| Compound | Space group | Method | Energy of formation [eV per atom] |
|---|---|---|---|
| NbRh2Cu | Fm-3m | r2SCAN+D3(BJ) | -0.41 |